Relaxed structures from a DFT study of these cases:
- S on Si's site with added H near the interface of Si4O5N2 on Si(001)
- S on Si's site near the interface of Si4O5N2 on Si(001)

They can include metastable forms and reference structures, such as a clean host or a free molecule. Learned potentials proposed many of the starting structures, and made any amorphous part.

A periodic cell (H6N22O54SSi153, charge +1, net moment 1 μB), relaxed in HSE06:
236
Lattice="11.5491 0 0 0 11.5491 0 -0.5436 -0.5228 28.8671" pbc="T T T"
O 10.91 7.284 0.169
O 3.288 11.319 0.338
O 0.38 11.351 0.325
Si 10.289 11.418 0.515
Si 9.293 3.833 0.575
O 5.134 6.028 0.606
Si 4.928 11.246 0.626
Si 2.192 3.56 0.66
Si 4.558 7.537 0.671
Si 5.178 3.287 0.828
Si 9.467 7.443 1.001
Si 2.259 7.584 1.035
Si 1.833 11.35 1.133
Si 9.552 1.786 1.825
O 5.53 8.07 1.865
Si 5.452 5.238 2.043
Si 1.783 5.521 2.038
Si 9.541 9.575 1.965
Si 5.466 1.455 2.132
Si 1.828 1.829 2.239
Si 9.366 5.513 2.229
Si 5.514 9.663 2.294
Si 1.801 9.422 2.39
Si 7.564 1.717 3.256
Si 11.34 1.861 3.419
Si 7.373 5.605 3.412
Si 11.386 5.555 3.434
Si 7.601 9.651 3.386
Si 3.634 5.561 3.514
Si 11.319 9.454 3.522
Si 3.686 1.723 3.634
Si 3.671 9.568 3.747
Si 7.465 3.646 4.718
Si 7.476 7.61 4.698
Si 7.561 -0.066 4.812
Si 11.333 7.495 4.815
Si 11.342 11.449 4.785
Si 3.68 3.685 4.916
Si 11.351 3.703 4.868
Si 3.679 7.514 4.877
Si 3.622 11.45 5.056
Si 9.366 3.7 6.148
Si 9.378 7.531 6.131
Si 9.45 -0.104 6.188
Si 1.726 3.682 6.233
Si 5.625 3.672 6.213
Si 1.714 7.532 6.184
Si 5.622 7.556 6.182
Si 5.641 11.427 6.218
Si 1.645 -0.112 6.252
Si 5.625 5.627 7.547
Si 9.37 5.625 7.527
Si 1.683 9.475 7.526
Si 5.597 9.483 7.546
Si 9.413 9.479 7.501
Si 1.696 1.783 7.608
Si 5.603 1.767 7.589
Si 9.406 1.799 7.558
Si 1.719 5.627 7.571
Si 3.657 1.758 8.91
Si 11.318 1.802 8.925
Si 3.676 5.633 8.905
Si 11.309 5.614 8.889
Si 3.625 9.498 8.856
Si 7.51 9.491 8.911
Si 11.327 9.488 8.885
Si 7.5 1.754 8.954
Si 7.496 5.639 8.959
Si 3.624 7.601 10.237
Si 11.316 7.566 10.216
Si 3.625 -0.167 10.266
Si 7.488 -0.174 10.339
Si 11.313 -0.135 10.258
Si -0.194 3.7 10.283
Si 3.668 3.68 10.251
Si 7.509 3.684 10.274
Si 7.491 7.6 10.299
Si 1.696 -0.124 11.608
Si 9.427 3.648 11.613
Si 1.76 3.665 11.626
Si 5.584 3.685 11.615
Si 1.682 7.526 11.578
Si 9.44 7.608 11.619
Si 5.52 7.665 11.632
Si 5.505 -0.154 11.684
Si 9.434 -0.147 11.68
Si 9.482 5.619 12.833
Si 5.544 5.688 12.84
Si 1.548 9.472 12.841
Si 1.74 5.601 12.947
Si 1.73 1.754 13.04
Si 5.572 1.77 13.016
Si 9.444 1.768 13.053
Si 9.426 9.497 13.06
Si 5.658 9.534 13.156
Si 7.521 5.778 14.032
Si -0.214 5.448 14.245
Si 3.699 5.677 14.276
Si -0.179 1.723 14.438
Si 7.488 1.73 14.384
Si 3.674 1.783 14.404
Si -0.184 9.428 14.383
Si 7.576 9.637 14.547
S 3.93 9.455 14.727
Si 7.349 3.867 15.283
Si -0.109 7.378 15.515
Si 7.571 7.542 15.582
Si 3.627 3.804 15.734
Si -0.168 -0.228 15.79
Si -0.255 3.631 15.829
Si 3.804 -0.101 15.865
Si 3.825 7.409 15.931
Si 7.657 0.001 16.066
Si 9.082 3.871 16.756
Si 5.641 4.436 16.794
Si 9.518 7.082 16.786
Si 1.701 6.914 16.921
Si 1.773 0.099 17.02
H 1.893 1.599 16.954
Si 5.869 6.782 16.975
Si 1.729 4.372 17.053
Si 5.645 -0.05 17.353
N 9.312 5.434 17.422
Si 9.715 -0.04 17.48
O 8.314 2.765 17.77
O 1.409 7.861 18.226
O 5.396 10.102 18.224
O 6.044 3.938 18.334
N 5.674 1.343 18.435
N 9.782 7.64 18.415
O 9.489 10.232 18.447
O 10.268 1.118 18.526
O 2.001 3.707 18.531
O 6.337 6.963 18.524
Si 6.921 2.599 18.612
Si 9.719 6.016 18.962
Si 1.872 -0.06 19.371
Si 9.406 8.945 19.427
O 11.153 5.46 19.463
N 3.588 -0.103 19.6
O 3.444 8.668 19.562
Si 4.454 9.94 19.567
Si 1.838 8.374 19.697
Si 4.56 1.323 19.801
N 1.071 1.484 19.923
Si 7.174 7.069 19.917
Si 10.894 1.318 20.034
Si 1.945 3.041 20.018
N 7.823 8.676 20.026
O 7.425 2.314 20.108
N 8.512 5.932 20.14
N 1.221 9.988 20.064
N 3.5 2.522 20.564
O 1.384 7.099 20.671
O 10.405 9.029 20.749
O 7.571 -0.3 20.827
Si 0.463 5.706 20.825
O 5.433 9.71 20.823
O 10.639 -0.015 20.892
O 10.174 2.484 20.901
H 6.158 6.849 20.947
O 1.342 4.294 20.952
Si 7.035 9.746 21.092
Si 7.065 1.189 21.244
Si -0.073 10.191 21.188
N 5.384 1.168 21.343
Si 9.037 5.65 21.751
N 10.772 5.882 22.037
H 2.922 0.517 22.077
Si 3.895 1.613 22.078
O 8.662 4.152 22.216
Si 9.28 2.667 22.27
O 8.012 1.663 22.457
O 8.099 6.694 22.557
O 7.327 9.262 22.616
O 0.555 10.376 22.674
Si 7.229 7.809 23.331
O 5.642 7.431 23.372
O 3.963 2.043 23.645
O 10.191 2.432 23.57
Si 10.967 6.169 23.734
H 1.225 4.698 23.763
O 10.807 7.748 24.091
Si 1.016 10.89 24.173
N 0.858 5.456 24.32
O 3.232 8.081 24.345
O 2.518 -0.053 24.361
H 7.085 4.363 24.356
O 9.638 5.543 24.444
O 0.056 0.545 24.637
Si 4.712 7.507 24.698
Si 3.59 1.042 24.918
N 7.829 7.745 24.93
Si 10.49 1.659 24.955
N 0.887 9.482 25.129
N 7.116 4.948 25.177
Si 8.385 6.086 25.322
O 4.913 0.263 25.425
O 4.615 6.022 25.376
Si 10.914 8.756 25.364
Si 2.201 8.492 25.548
O 9.79 9.906 25.464
O 9.211 0.91 25.605
N 5.376 8.613 25.836
O 10.996 2.776 25.992
Si 1.345 5.543 25.974
Si 7.056 8.829 26.047
N 7.269 10.55 26.039
O 3.043 1.959 26.129
Si 5.741 5.142 26.175
O 1.806 7.07 26.217
Si 8.897 11.013 26.261
O 2.475 4.467 26.396
Si 5.923 -0.087 26.663
O 10.898 7.91 26.735
O 2.958 9.365 26.661
N 5.098 3.675 26.804
N 8.877 6.161 26.942
Si 3.404 3.291 27.017
N 0.001 5.248 27.016
Si 4.45 9.094 27.186
O 6.468 1.293 27.312
Si -0.405 3.611 27.359
O 6.303 6.027 27.426
Si 10.463 6.509 27.434
O 7.454 8.377 27.559
Si 6.068 2.748 27.937
Si 7.633 6.793 27.946
N 5.087 10.535 27.89
O 9.216 11.021 27.853
O 0.706 2.834 28.221
O 4.368 7.895 28.247
O 9.876 3.591 28.326
O 7.42 3.425 28.5
H 1.2 7.295 28.544
N 3.18 2.992 28.73

A periodic cell (H6N22O54SSi153), relaxed in HSE06:
236
Lattice="11.5491 0 0 0 11.5491 0 -0.5436 -0.5228 28.8671" pbc="T T T"
O 10.904 7.284 0.166
O 0.372 11.349 0.319
O 3.279 11.315 0.331
Si 10.281 11.418 0.514
Si 9.287 3.831 0.575
O 5.124 6.026 0.602
Si 4.919 11.243 0.625
Si 2.185 3.559 0.659
Si 4.549 7.535 0.668
Si 5.173 3.286 0.83
Si 9.461 7.443 1.002
Si 2.25 7.582 1.036
Si 1.825 11.348 1.13
Si 9.543 1.784 1.825
O 5.527 8.07 1.854
Si 5.443 5.238 2.042
Si 1.774 5.518 2.037
Si 9.531 9.575 1.965
Si 5.456 1.452 2.13
Si 1.819 1.827 2.237
Si 9.356 5.512 2.228
Si 5.505 9.661 2.294
Si 1.791 9.421 2.391
Si 7.552 1.714 3.256
Si 11.331 1.857 3.42
Si 7.362 5.604 3.412
Si 11.376 5.553 3.435
Si 7.59 9.649 3.388
Si 3.625 5.558 3.515
Si 11.31 9.452 3.523
Si 3.676 1.72 3.635
Si 3.663 9.565 3.748
Si 7.451 3.643 4.717
Si 7.465 7.607 4.7
Si 7.55 -0.068 4.814
Si 11.322 7.493 4.817
Si 11.332 11.446 4.789
Si 3.67 3.682 4.918
Si 11.337 3.7 4.869
Si 3.668 7.511 4.879
Si 3.612 11.447 5.058
Si 9.35 3.697 6.147
Si 9.366 7.528 6.133
Si 9.438 -0.107 6.191
Si 1.713 3.679 6.231
Si 5.614 3.669 6.217
Si 1.703 7.531 6.188
Si 5.611 7.554 6.186
Si 5.629 11.424 6.223
Si 1.636 11.432 6.256
Si 9.358 5.62 7.528
Si 1.672 9.471 7.535
Si 9.4 9.476 7.503
Si 1.684 1.782 7.608
Si 5.59 1.765 7.595
Si 9.395 1.798 7.56
Si 1.707 5.621 7.571
Si 5.611 5.624 7.553
Si 5.58 9.48 7.553
Si 3.643 1.75 8.916
Si 11.307 1.794 8.926
Si 3.661 5.636 8.91
Si 11.297 5.613 8.887
Si 3.614 9.494 8.87
Si 7.497 9.488 8.915
Si 11.309 9.483 8.888
Si 7.489 1.748 8.959
Si 7.485 5.64 8.964
Si 11.312 7.557 10.216
Si 3.58 -0.167 10.28
Si 7.47 -0.179 10.348
Si 11.314 -0.138 10.258
Si 3.653 3.678 10.25
Si 7.501 3.682 10.278
Si 11.349 3.697 10.277
Si 3.579 7.594 10.252
Si 7.472 7.601 10.311
Si 9.424 3.645 11.614
Si 1.747 3.661 11.631
Si 5.571 3.684 11.616
Si 1.644 7.605 11.611
Si 9.434 7.61 11.614
Si 5.487 7.667 11.633
Si 1.663 11.329 11.64
Si 5.474 -0.16 11.681
Si 9.43 -0.159 11.669
Si 9.482 5.62 12.832
Si 5.539 5.69 12.841
Si 1.728 5.626 12.915
Si 1.721 1.718 13.006
Si 5.569 1.764 13.014
Si 9.45 1.757 13.046
Si 1.907 9.459 13.01
Si 9.487 9.494 13.061
Si 5.677 9.534 13.15
Si 7.52 5.771 14.032
Si -0.207 5.455 14.243
Si 3.682 5.693 14.262
Si -0.064 9.427 14.283
Si -0.17 1.708 14.433
Si 7.494 1.72 14.374
Si 3.659 1.779 14.385
Si 7.624 9.631 14.513
S 4.41 9.462 15.084
Si 7.357 3.854 15.28
Si -0.108 7.408 15.487
Si 7.565 7.544 15.574
Si 3.629 3.807 15.718
Si -0.165 -0.27 15.757
Si -0.248 3.626 15.815
Si 3.807 -0.066 15.893
Si 3.825 7.398 15.946
Si 7.66 -0.012 16.051
Si 9.095 3.871 16.751
Si 5.651 4.422 16.789
Si 9.523 7.089 16.762
Si 1.686 6.921 16.906
Si 1.757 0.097 17.007
H 1.882 1.598 16.961
Si 1.733 4.376 17.04
Si 5.866 6.759 16.97
Si 5.647 -0.024 17.358
N 9.324 5.439 17.411
Si 9.724 -0.043 17.453
O 8.332 2.782 17.792
O 1.405 7.858 18.227
O 5.413 10.13 18.246
O 6.051 3.942 18.341
N 9.778 7.648 18.402
O 9.486 10.244 18.447
O 10.282 1.114 18.51
N 5.697 1.355 18.462
O 2.005 3.718 18.528
O 6.339 6.954 18.522
Si 6.937 2.612 18.625
Si 9.723 6.026 18.946
Si 1.875 -0.051 19.357
Si 9.405 8.952 19.412
O 11.155 5.473 19.461
N 3.59 -0.088 19.609
O 3.446 8.682 19.558
Si 4.457 9.955 19.569
Si 1.84 8.382 19.689
Si 4.569 1.335 19.805
N 1.075 1.493 19.921
Si 7.178 7.073 19.905
Si 10.898 1.321 20.016
Si 1.947 3.049 20.011
N 7.823 8.681 20.022
O 7.434 2.331 20.128
N 8.519 5.939 20.133
N 1.224 9.996 20.06
N 3.502 2.533 20.569
O 1.388 7.11 20.675
O 10.403 9.035 20.741
O 7.569 -0.295 20.837
Si 0.468 5.716 20.818
O 5.429 9.714 20.835
O 10.643 -0.006 20.887
O 10.176 2.485 20.891
H 6.171 6.853 20.945
O 1.344 4.304 20.951
Si 7.034 9.748 21.087
Si 7.066 1.196 21.25
Si -0.073 10.196 21.175
N 5.385 1.179 21.355
Si 9.042 5.652 21.739
N 10.775 5.886 22.034
H 2.917 0.527 22.08
Si 3.891 1.622 22.077
O 8.672 4.154 22.212
Si 9.285 2.667 22.259
O 8.018 1.664 22.465
O 8.103 6.687 22.56
O 7.328 9.259 22.613
O 0.548 10.377 22.67
Si 7.23 7.806 23.323
O 5.642 7.427 23.369
O 3.954 2.049 23.648
O 10.198 2.432 23.561
H 1.245 4.72 23.747
Si 10.964 6.167 23.729
O 10.801 7.746 24.091
Si 1.01 10.889 24.166
N 0.855 5.456 24.319
O 3.23 8.074 24.341
O 2.512 -0.054 24.36
H 7.082 4.365 24.351
O 9.641 5.54 24.448
O 0.052 0.543 24.64
Si 4.712 7.503 24.693
Si 3.583 1.043 24.915
Si 10.485 1.659 24.948
N 7.826 7.743 24.925
N 0.883 9.48 25.123
N 7.115 4.946 25.175
Si 8.383 6.086 25.318
O 4.906 0.263 25.423
O 4.613 6.018 25.371
Si 10.91 8.755 25.361
Si 2.197 8.489 25.542
O 9.787 9.906 25.462
O 9.204 0.909 25.595
N 5.372 8.61 25.831
O 10.983 2.775 25.991
Si 1.341 5.542 25.972
Si 7.052 8.827 26.042
N 7.263 10.548 26.035
O 3.037 1.957 26.13
Si 5.739 5.138 26.173
O 1.804 7.069 26.216
Si 8.892 11.014 26.256
O 2.472 4.467 26.394
Si 5.915 -0.09 26.661
O 10.893 7.911 26.733
O 2.956 9.365 26.652
N 5.094 3.672 26.802
N 8.873 6.161 26.939
Si 3.399 3.29 27.017
N -0.004 5.248 27.011
Si 4.445 9.09 27.182
O 6.46 1.29 27.309
Si -0.411 3.611 27.357
O 6.299 6.025 27.422
Si 10.459 6.509 27.431
O 7.449 8.375 27.554
O 9.21 11.024 27.848
Si 6.062 2.745 27.937
Si 7.629 6.792 27.944
N 5.081 10.531 27.886
O 0.706 2.834 28.212
O 4.358 7.889 28.239
O 9.874 3.592 28.328
O 7.419 3.42 28.491
H 1.194 7.293 28.544
N 3.175 2.991 28.729

A periodic cell (H7N22O54SSi153, net moment 1 μB), relaxed in r2SCAN:
237
Lattice="11.5491 0 0 0 11.5491 0 -0.5436 -0.5228 28.8671" pbc="T T T"
O 10.91 7.303 0.169
O 3.296 11.333 0.308
O 0.389 11.359 0.288
Si 10.294 11.425 0.487
Si 2.193 3.563 0.647
Si 9.293 3.849 0.565
O 5.131 6.031 0.579
Si 4.56 7.543 0.642
Si 4.938 11.257 0.613
Si 5.198 3.286 0.824
Si 9.461 7.457 1.003
Si 2.26 7.604 1
Si 1.839 11.361 1.106
Si 9.549 1.794 1.797
O 5.537 8.077 1.833
Si 9.54 9.592 1.95
Si 5.459 5.246 2.023
Si 1.781 5.538 2
Si 5.475 1.457 2.127
Si 1.826 1.835 2.221
Si 9.364 5.524 2.219
Si 5.519 9.671 2.276
Si 1.806 9.436 2.367
Si 7.571 1.729 3.245
Si 11.339 1.87 3.394
Si 7.372 5.623 3.396
Si 11.393 5.574 3.405
Si 7.602 9.667 3.375
Si 3.633 5.572 3.487
Si 11.325 9.472 3.501
Si 3.684 1.734 3.618
Si 3.674 9.58 3.73
Si 7.473 3.665 4.701
Si 7.48 7.624 4.685
Si 7.566 -0.051 4.804
Si 11.345 -0.084 4.77
Si 11.361 3.721 4.832
Si 11.338 7.511 4.792
Si 3.679 3.7 4.896
Si 3.68 7.523 4.857
Si 3.623 -0.088 5.042
Si 9.389 3.73 6.118
Si 9.388 7.548 6.112
Si 1.647 -0.095 6.242
Si 5.642 -0.104 6.208
Si 9.457 -0.082 6.179
Si 1.722 3.699 6.21
Si 5.628 3.689 6.189
Si 1.716 7.547 6.167
Si 5.623 7.569 6.165
Si 9.429 1.841 7.53
Si 5.632 5.638 7.529
Si 9.39 5.642 7.511
Si 1.684 9.488 7.514
Si 5.599 9.496 7.53
Si 9.421 9.494 7.482
Si 1.697 1.807 7.593
Si 5.609 1.793 7.573
Si 1.718 5.639 7.554
Si 3.628 9.514 8.842
Si 3.658 1.792 8.891
Si 7.526 1.812 8.914
Si 11.325 1.831 8.925
Si 3.677 5.638 8.881
Si 11.32 5.64 8.894
Si 7.513 5.651 8.931
Si 7.52 9.509 8.886
Si 11.328 9.502 8.876
Si 3.636 -0.133 10.233
Si 11.314 -0.118 10.246
Si 3.633 7.599 10.206
Si 11.325 7.592 10.231
Si 7.532 -0.117 10.263
Si -0.192 3.728 10.296
Si 3.666 3.703 10.256
Si 7.499 3.719 10.279
Si 7.509 7.604 10.264
Si 1.7 -0.088 11.578
Si 5.572 -0.063 11.568
Si 1.761 3.696 11.646
Si 5.571 3.741 11.641
Si 9.419 3.659 11.619
Si 1.707 7.536 11.579
Si 9.433 7.607 11.623
Si 5.543 7.668 11.575
Si 9.432 -0.153 11.667
Si 1.724 9.507 12.848
Si 9.456 5.622 12.858
Si 5.5 5.75 12.888
Si 5.589 9.609 12.943
Si 1.733 1.772 13.047
Si 5.552 1.799 13.007
Si 9.43 1.756 13.041
Si 1.742 5.631 12.988
Si 9.419 9.489 13.075
S 3.63 9.797 13.984
Si 7.49 5.776 14.068
Si -0.233 5.426 14.264
Si -0.199 1.68 14.426
Si 7.473 1.716 14.371
Si 3.663 1.89 14.432
Si 3.663 5.818 14.376
Si -0.118 9.392 14.381
Si 7.467 9.617 14.521
Si 7.316 3.837 15.293
Si -0.118 7.34 15.554
Si 7.471 7.538 15.627
Si 3.572 3.877 15.744
Si -0.163 -0.271 15.799
Si -0.295 3.567 15.831
Si 3.777 0.066 15.873
Si 7.613 -0.022 16.055
H 3.582 8.801 16.248
Si 3.687 7.325 16.26
Si 9.053 3.843 16.764
Si 5.621 4.385 16.816
Si 9.465 7.079 16.786
Si 1.758 0.157 17.034
H 1.621 1.651 17.042
Si 5.797 6.701 17.048
Si 1.633 4.301 17.101
Si 1.581 6.747 17.074
Si 5.593 -0.039 17.337
N 9.292 5.414 17.423
Si 9.693 -0.068 17.47
O 8.311 2.746 17.813
O 5.361 10.096 18.208
O 1.264 7.788 18.318
O 6.027 3.899 18.368
N 9.763 7.616 18.425
O 10.262 1.089 18.525
N 5.695 1.3 18.501
O 9.468 10.215 18.465
O 1.973 3.626 18.564
O 6.333 6.884 18.581
Si 6.918 2.571 18.653
Si 9.716 5.99 18.961
Si 1.855 -0.084 19.383
Si 9.39 8.919 19.434
O 11.154 5.439 19.477
O 3.4 8.639 19.539
Si 4.427 9.906 19.548
N 3.569 -0.134 19.642
Si 1.795 8.345 19.733
Si 4.556 1.283 19.833
Si 7.173 7.026 19.949
Si 10.869 1.293 20.038
N 1.049 1.444 19.982
N 7.809 8.641 20.038
Si 1.927 2.992 20.057
N 1.194 9.969 20.091
O 7.42 2.316 20.162
N 8.519 5.894 20.157
N 3.491 2.491 20.598
O 1.384 7.071 20.747
O 7.552 -0.325 20.821
Si 0.461 5.674 20.846
O 10.381 9.001 20.773
O 5.41 9.661 20.809
O 10.583 -0.033 20.909
O 10.151 2.48 20.89
O 1.333 4.26 20.988
H 6.181 6.811 21.002
Si 7.012 9.72 21.081
Si -0.108 10.18 21.2
Si 7.057 1.161 21.27
N 5.377 1.133 21.392
Si 9.035 5.614 21.762
H 2.913 0.498 22.12
Si 3.884 1.594 22.105
N 10.765 5.837 22.055
Si 9.269 2.645 22.268
O 8.634 4.127 22.251
O 8.025 1.613 22.485
O 8.119 6.673 22.582
O 7.312 9.251 22.617
O 0.522 10.382 22.692
Si 7.235 7.796 23.329
O 5.648 7.404 23.375
O 10.215 2.432 23.552
O 3.936 2.053 23.669
Si 10.97 6.149 23.738
H 1.263 4.715 23.761
O 10.804 7.737 24.075
Si 1.008 10.89 24.181
H 7.082 4.369 24.348
N 0.873 5.458 24.327
O 3.228 8.083 24.337
O 2.519 -0.075 24.385
O 9.657 5.524 24.481
O 0.069 0.556 24.668
Si 4.708 7.504 24.69
Si 3.578 1.038 24.932
Si 10.494 1.672 24.947
N 7.84 7.741 24.931
N 0.879 9.479 25.132
N 7.112 4.947 25.176
Si 8.389 6.079 25.33
Si 10.905 8.753 25.344
O 4.919 0.276 25.424
O 4.598 6.022 25.38
O 9.79 9.917 25.422
Si 2.2 8.501 25.545
O 9.205 0.927 25.587
N 5.38 8.619 25.817
O 10.986 2.801 25.98
Si 1.356 5.553 25.981
Si 7.06 8.831 26.035
N 7.272 10.553 26.017
O 3.026 1.945 26.152
Si 5.733 5.142 26.17
O 1.817 7.081 26.23
Si 8.9 11.021 26.229
O 2.481 4.471 26.405
O 2.963 9.389 26.647
Si 5.937 -0.079 26.653
O 10.875 7.918 26.724
N 5.097 3.668 26.793
Si 3.404 3.286 27.02
N 0.008 5.264 27.021
N 8.869 6.153 26.956
Si 4.456 9.107 27.166
O 6.498 1.298 27.304
Si -0.395 3.624 27.352
O 6.291 6.035 27.419
Si 10.457 6.516 27.434
O 7.45 8.385 27.555
O 9.223 11.02 27.822
Si 6.082 2.752 27.925
N 5.101 10.542 27.878
Si 7.621 6.799 27.952
O 0.728 2.829 28.188
O 4.373 7.893 28.212
O 9.899 3.606 28.337
O 7.435 3.455 28.462
H 1.197 7.337 28.516
N 3.191 2.989 28.734

A periodic cell (H7N22O54SSi153, charge +1), relaxed in r2SCAN:
237
Lattice="11.5491 0 0 0 11.5491 0 -0.5436 -0.5228 28.8671" pbc="T T T"
O 10.907 7.297 0.174
O 0.383 11.348 0.295
O 3.29 11.322 0.314
Si 10.289 11.42 0.489
Si 2.19 3.552 0.648
Si 9.29 3.846 0.571
O 5.13 6.019 0.581
Si 4.555 7.531 0.643
Si 4.932 11.247 0.615
Si 5.193 3.278 0.823
Si 9.458 7.446 1.006
Si 2.254 7.587 1.005
Si 1.833 11.348 1.111
Si 9.543 1.787 1.803
O 5.528 8.064 1.839
Si 9.531 9.582 1.949
Si 5.453 5.235 2.025
Si 1.771 5.523 2.01
Si 5.466 1.448 2.127
Si 1.819 1.824 2.226
Si 9.357 5.516 2.229
Si 5.51 9.658 2.276
Si 1.798 9.42 2.37
Si 7.56 1.715 3.245
Si 11.331 1.857 3.404
Si 7.361 5.609 3.402
Si 11.382 5.555 3.421
Si 7.592 9.652 3.374
Si 3.627 5.558 3.492
Si 11.315 9.455 3.503
Si 3.678 1.719 3.62
Si 3.666 9.563 3.731
Si 7.453 3.646 4.702
Si 7.465 7.611 4.687
Si 7.551 -0.067 4.802
Si 11.325 7.497 4.801
Si 11.333 11.446 4.774
Si 3.671 3.683 4.899
Si 11.342 3.7 4.854
Si 3.671 7.509 4.861
Si 3.614 11.445 5.042
Si 9.353 3.697 6.132
Si 9.368 7.528 6.117
Si 9.439 -0.107 6.176
Si 1.719 3.679 6.219
Si 5.615 3.67 6.199
Si 1.706 7.53 6.17
Si 5.611 7.554 6.172
Si 1.638 11.434 6.241
Si 5.63 11.425 6.21
Si 9.391 1.799 7.544
Si 5.615 5.623 7.537
Si 9.354 5.619 7.511
Si 1.672 9.471 7.516
Si 5.583 9.48 7.538
Si 9.394 9.476 7.487
Si 1.691 1.781 7.596
Si 5.593 1.767 7.58
Si 1.711 5.623 7.559
Si 3.651 1.756 8.906
Si 7.488 1.753 8.949
Si 11.306 1.807 8.904
Si 3.669 5.629 8.9
Si 11.294 5.599 8.866
Si 3.613 9.493 8.851
Si 7.495 9.487 8.906
Si 11.307 9.481 8.865
Si 7.484 5.635 8.953
Si 11.283 -0.129 10.222
Si 11.279 7.546 10.18
Si 3.605 7.596 10.234
Si 3.606 -0.17 10.261
Si 7.469 -0.178 10.336
Si 3.661 3.678 10.25
Si 7.499 3.682 10.274
Si 11.347 3.696 10.277
Si 7.47 7.597 10.297
Si 1.633 7.503 11.533
Si 1.654 -0.119 11.567
Si 9.421 3.643 11.613
Si 1.752 3.661 11.627
Si 5.575 3.686 11.621
Si 9.424 7.595 11.612
Si 5.501 7.661 11.642
Si 5.485 -0.156 11.689
Si 9.423 -0.15 11.668
Si 9.474 5.612 12.84
Si 1.566 9.461 12.802
Si 1.728 5.602 12.944
Si 5.542 5.686 12.856
Si 1.721 1.74 13.031
Si 5.571 1.768 13.022
Si 9.46 9.49 13.045
Si 9.444 1.76 13.051
Si 5.716 9.535 13.157
H 2.843 9.428 13.529
Si 7.52 5.767 14.053
Si -0.218 5.442 14.252
Si 3.688 5.689 14.285
Si -0.179 1.714 14.441
Si 7.493 1.72 14.388
Si 3.667 1.779 14.401
Si -0.163 9.421 14.37
Si 7.638 9.628 14.533
S 4.446 9.462 15.118
Si 7.356 3.849 15.3
Si -0.109 7.378 15.514
Si 7.568 7.542 15.596
Si 3.63 3.804 15.744
Si -0.161 -0.244 15.79
Si -0.249 3.62 15.841
Si 3.815 -0.057 15.92
Si 3.824 7.391 15.982
Si 7.665 -0.008 16.069
Si 9.093 3.864 16.774
Si 5.654 4.415 16.817
Si 9.521 7.089 16.794
Si 1.685 6.923 16.945
Si 1.768 0.076 17.044
H 1.883 1.578 16.999
Si 5.869 6.755 16.995
Si 1.732 4.368 17.071
Si 5.659 -0.024 17.384
N 9.32 5.435 17.425
Si 9.723 -0.045 17.484
O 8.34 2.776 17.819
O 1.378 7.876 18.245
O 5.418 10.117 18.251
O 6.06 3.945 18.369
N 9.795 7.639 18.429
O 10.289 1.12 18.521
N 5.709 1.351 18.486
O 2.013 3.701 18.548
O 6.338 6.945 18.544
O 9.493 10.236 18.469
Si 6.946 2.612 18.659
Si 9.731 6.01 18.967
Si 1.879 -0.062 19.397
Si 9.408 8.941 19.441
O 11.169 5.452 19.464
N 3.598 -0.099 19.625
O 3.442 8.671 19.557
Si 4.462 9.94 19.581
Si 1.834 8.38 19.715
Si 4.577 1.325 19.833
N 1.08 1.483 19.947
Si 7.178 7.056 19.932
Si 10.898 1.325 20.036
Si 1.956 3.038 20.039
N 7.823 8.666 20.035
N 8.52 5.917 20.144
N 1.221 9.992 20.094
O 7.441 2.337 20.162
N 3.515 2.529 20.588
O 1.39 7.098 20.687
O 7.575 -0.3 20.822
Si 0.472 5.7 20.834
O 10.399 9.027 20.773
O 5.433 9.698 20.847
O 10.624 -0.007 20.898
O 10.178 2.504 20.889
O 1.352 4.291 20.973
H 6.169 6.832 20.965
Si 7.041 9.744 21.099
Si -0.085 10.2 21.206
Si 7.079 1.186 21.276
N 5.396 1.165 21.384
Si 9.043 5.64 21.756
N 10.777 5.867 22.042
H 2.924 0.531 22.098
Si 3.902 1.622 22.106
O 8.654 4.147 22.236
Si 9.294 2.668 22.272
O 8.046 1.639 22.486
O 8.117 6.696 22.562
O 7.346 9.27 22.627
O 0.538 10.397 22.694
Si 7.246 7.812 23.335
O 5.657 7.43 23.369
O 10.236 2.444 23.552
O 3.955 2.062 23.67
Si 10.977 6.162 23.736
H 1.225 4.679 23.781
O 10.815 7.746 24.079
Si 1.018 10.9 24.191
H 7.088 4.365 24.346
N 0.875 5.459 24.323
O 3.234 8.088 24.335
O 2.53 -0.064 24.373
O 9.654 5.534 24.46
O 0.078 0.566 24.676
Si 4.715 7.509 24.687
Si 3.588 1.043 24.934
N 7.848 7.743 24.934
Si 10.498 1.678 24.951
N 0.886 9.486 25.136
N 7.117 4.946 25.173
Si 8.393 6.078 25.329
O 4.924 0.277 25.427
O 4.607 6.022 25.366
Si 10.911 8.76 25.352
O 9.796 9.922 25.426
Si 2.206 8.503 25.543
O 9.204 0.929 25.576
N 5.386 8.614 25.823
O 10.974 2.809 25.987
Si 1.356 5.554 25.981
Si 7.066 8.83 26.042
N 7.275 10.552 26.022
O 3.026 1.95 26.148
Si 5.736 5.14 26.166
O 1.815 7.083 26.222
Si 8.901 11.025 26.229
O 2.483 4.474 26.405
O 2.968 9.387 26.649
Si 5.939 -0.081 26.66
O 10.878 7.921 26.729
N 5.098 3.668 26.794
Si 3.404 3.288 27.021
N 0.011 5.265 27.025
N 8.874 6.15 26.953
Si 4.459 9.1 27.171
O 6.499 1.295 27.31
Si -0.398 3.627 27.361
O 6.292 6.033 27.415
Si 10.46 6.517 27.437
O 7.457 8.38 27.561
O 9.224 11.031 27.823
Si 6.082 2.751 27.926
N 5.102 10.537 27.883
Si 7.624 6.792 27.95
O 0.724 2.824 28.19
O 4.37 7.887 28.218
O 9.901 3.614 28.353
O 7.435 3.453 28.467
H 1.191 7.32 28.52
N 3.187 2.984 28.734
